First-principles data

We ran r²SCAN on orthorhombic In1 Ir2 Sr2 [Immm] and found that its magnitude of the Ir quadrupole coupling constant is 282 MHz and its highest Ir NQR frequency is 151 MHz.
When rhombohedral Ca1 Co1 Ga4 Ir2 [R-3m] is calculated with r²SCAN, the electric field gradient asymmetry η at the calcium nucleus is 0.16.
When gold-197 Mössbauer spectra of monoclinic Ag1 Au1 S2 Te2 [P2/c] is calculated with r2SCAN+rVV10, the Mössbauer quadrupole splitting of gold is 2.39 mm/s, the gold electric field gradient (V<sub>zz</sub>) is 22.5 ×10²¹ V/m² and the electric field gradient asymmetry η at the gold nucleus is 0.15.
We ran r2SCAN+rVV10 with HSE06 band edges on interstitial Cd in MgCdSe2 [P3m1] (in the growth that favours it most) (remark: further charges may be stable) and found that its formation energy with the Fermi level at midgap is 1.00 eV.
When the In<sub>0.1875</sub>Al<sub>0.8125</sub>N–Al<sub>0.0625</sub>Ga<sub>0.9375</sub>N heterointerface, coherently strained to (0001)-oriented ZnO is calculated with HSE06 + spin-orbit coupling (remark: this method failed a lab check: barrier for holes), the VBO (first layer relative to the second layer) is -0.328 eV.
We ran r2SCAN+rVV10 on orthorhombic F7 N2 Pu2 [Cmmm] and found that its average volume per atom is 18 A^3/atom.
When trigonal Ir2 O6 Sr1 [P-31m] is calculated with r²SCAN, the magnitude of the Ir quadrupole coupling constant is 117 MHz and the highest Ir NQR frequency is 63.0 MHz.
We ran r²SCAN on rhombohedral Bi1 In1 O3 [R3c] and found that its one-dimensional rms displacement of Bi atoms at 0 K is 0.032 Å, its one-dimensional rms displacement of In atoms at 0 K is 0.033 Å and its one-dimensional rms displacement of O atoms at 0 K is 0.059 Å.